## *Zn(C₂H₅)₂ → *Zn(C₂H₅) + *C₂H₅ on Ru(0001) (C₂H₅ precoverage 4.9 nm⁻²), surface cell area 1.02 nm²
harmonic transition-state theory on r2SCAN+rVV10//rev-vdW-DF2 results
remark: the same calculation in rev-vdW-DF2 missed its lab check on clean surfaces' barriers; the layer has a lower arrangement that the search missed; the search may have missed a lower arrangement of the layer; no saddle, as the path falls straight to the products; may be too fast, as any rise to the separated fragments isn't counted
log10 γ (reaction probability per gas-phase collision with the surface, no blocking by the layer, 300 °C): 0.0